DFT results

crystal  symmetry  system  functional  remark  result
ZrPbK2Te4  P2/m  -  PBEsol  -  ΘD (elastic) 182.7 K
AlCo2Ge2  P-3m1  -  rSCAN  -  calculated VBM–CBM gap 0.0 eV
HgMgO2  R-3m  at 4 GPa  HSE06  -  V/N 13 Å^3/atom
CuHfGe  P6_3/mmc  -  HISS  without LO-TO splitting  ω_max(Γ) 273 1/cm
hexagonal zinc telluride  P6_3mc  +4.5% uniaxial strain along [0001], other dimensions held  bond-order (force field)  -  strain energy Es 14.47 meV per atom; applied uniaxial stress (σ > 0 for tension) 3.463 GPa
In4B3Sb3As4  R3m  -  MS1  doubtful: it includes the strain energy of another functional's geometry  enthalpy of formation 0.3 eV per atom
Ta2VC  P63/mmc  -  PBEsol  -  mean density of states in a window of roughly ±0.2 eV centred on EF 1.056 states/eV per atom
CuYAs  P-6m2  -  RPA@r2SCAN  -  enthalpy of formation -1.0 eV per atom